Calculated properties

r2SCAN+rVV10 gives the band of the N-H stretch of hydrogen-bonded NH2 bonded to Hf and Si (the higher in wavenumber of 2 such; one mode per cell) at the reacting site before the step N-HfCl2(NH2)* + NH3 → N-HfCl(NH2)2* + HCl (earlier: HfCl4 binds at N-H and loses Cl as HCl, then NH3 replaces the grafted group's Cl with NH2, releasing HCl) on β-Si3N4(0001) covered with NH2 (6.0 nm⁻²) and NH (6.0 nm⁻²) (supercell cross-section 1.5 nm²) an avg. bond length (stretching bonds) of 1.023 Å, a Cartesian IFC between the bonded atoms in the bond direction of 37.6 eV/Å² and a H-bond length d(H···Cl) of 2.29 Å.

DFT-PBEsol gives the band of the symmetric Si-O stretch of OH bonded to Si (mixed with the Si-O stretch of OH bonded to Si; bend of OH bonded to Si; one mode per cell) at the reacting site before the step O-H* + SiMe3Cl → O-SiMe3* + HCl on OH-terminated amorphous SiO2 (4.1 OH nm⁻²) (supercell cross-section 1.5 nm²) (remark: one small patch, and a learned potential made the glass) an avg. bond length (stretching bonds) of 1.620 Å.

r2SCAN+rVV10 gives the band of the N-C stretch of CH2 bonded to C and N (mixed with the N-C stretch of CH3 bonded to N; the higher in wavenumber of 2 such; 2 modes per cell) at the reacting site after the step O-H* + Hf(NEtMe)4 → O-Hf(NEtMe)3* + HNEtMe on OH/H-terminated Si(100)-(2×1) (one of each per dimer, all OH on the same side of the dimer row) (supercell cross-section 1.2 nm²) (remark: the product may have lower forms) an avg. bond length (stretching bonds) of 1.464 Å, a Cartesian IFC between the bonded atoms in the bond direction of 17.9 eV/Å² and a portion of the band attributable to the stated motion of 37 %.